Computed values

Within GGA-PBEsol, zinc nitride fluoride [R3m] (remark: doubtful) is found to have an E_f of -0.70 eV/atom.
Within GGA-PBEsol, K3TaNb2O9 [P4mm] is found to have an atomic volume of 12.8 Å3/atom.
Ba2TiSnO6 [P4mm] was studied in rigid-ion Morse (force field) (remark: doubtful), where its atomic volume equals 13.4 Å3/atom.
Within r²SCAN, TiMoSe4 [P-6m2] is found to have a density of states N(E) averaged over approximately EF ± 0.2 eV of 0.176 states/eV per atom.
Within GW (G0W0 from PBE), BaAl2Te4 [I422] is found to have a computed band gap Eg of 2.29 eV.
Within HSE, LaSc2LuO6 [R3] (on the lattice of LaSc2BiO6) is found to have a computed min. direct gap of 5.747 eV.
Within MACE-MPA-0 (machine-learned potential), W2CoAl5 [P4/mmm] (remark: without LO-TO splitting) is found to have a highest Γ-point phonon frequency of 348 cm^-1.
strontium yttrium niobate [P4/mmm] was studied in GGA-PBEsol (remark: doubtful: the gap is so narrow that the bands may be inverted), where its me* equals 0.45 m0.
Within r²SCAN, matlockite-type BaFCl [P4/nmm] (at 0.5 GPa) is found to have a lattice parameter a of 4.385 Å, a cell parameter along the c axis of 7.205 Å, a density of 4.597 g/cm^3, a mean distance to the closest neighbouring atom of 2.829 Å, a shortest Cl–X distance (X in the first shell) of 3.203 Å and a longest Cl–neighbour distance in the first coordination sphere of 3.345 Å. Measurements on BaFCl (tetragonal, P4/nmm) at ambient pressure find a density of 4.51 g/cm³ (291 K). Measurements on BaFCl (PbFCl type, P4/nmm) at ambient pressure find a = 4.394 Å.
Within GGA-PBE, WMoN [I41md] (-2% uniaxial strain along [110]) is found to have a density of states N(E) averaged over approximately EF ± 0.2 eV of 0.636 states/eV per atom, a total energy per atom referenced to zero strain of 5.995 meV atom⁻¹ and a stress along the uniaxial loading direction (positive for tension) of -7.815 GPa.
zinc-blende aluminium nitride was studied in HSE, where its computed band gap Eg equals 4.59 eV. When AlN (F-43m) is measured, the band gap is 5.34 eV (zincblende).
Within HSE06@PBE, ordered In0.25Al0.75N [Cm] (+1% uniaxial strain along [001], other dimensions held) is found to have a computed min. direct gap of 3.410 eV.
CdMgZn2Te4 [Pmm2] (+3% uniaxial strain along [010]) was studied in MACE-MPA-0 (machine-learned potential), where its atomic volume equals 33.0 Å3/atom.
Within r²SCAN, Nb3W3Co6Ag [Cm] (+4.5% shear strain between [010] and [001]) is found to have a density of states N(E) averaged over approximately EF ± 0.4 eV of 1.014 states/eV per atom, a total energy per atom referenced to zero strain of 8.398 meV atom⁻¹ and a shearing stress of 4.402 GPa.
CsRb3I2Br2 [I4/mmm] was studied in GGA-PBE (remark: doubtful), where its orientationally averaged effective hole mass (harmonic average) equals 1.201 m0.
Within GGA-PBEsol, rock-salt ZnS [Fm-3m] is found to have an E_f of -0.54 eV/atom. Measurements on ZnS (sphalerite, F-43m) find a formation enthalpy of -206.9 kJ/mol, or -1.072 eV/atom (298 K).